ωB97M-V//r2SCAN+rVV10 run on a-SiO₂ carrying 1.4 free OH nm⁻², ligand transfer O* + COF2 → O-COF* + F*, which hands F to a top Si atom (originally bonded to 4 O), A = 1.45 nm² per surface cell (remark: not checked against measurements; one patch of a glass that a learned potential made; the site is in a strained three-membered ring; the surface is metastable, as it has a lower form) finished: activation barrier (from the adsorbed state) = 1.38 eV, transition-state energy (relative to the separated reactants) = 1.02 eV, reverse barrier = 3.24 eV, overall barrier (largest rise from any state to a later one) = 1.38 eV